tetragonal AlAuPd6 (P4/mmm)
functional: DFT-r2SCAN
occupation n_4d per Pd atom: 9.3
occupied Pd 4d band centre relative to E_F: -2.59 eV
occupation n_5d per Au atom: 9.7
occupied Au 5d band centre relative to E_F: -4.18 eV
occupation n_3p per Al atom: 2.0
occupied Al 3p band centre relative to E_F: -3.90 eV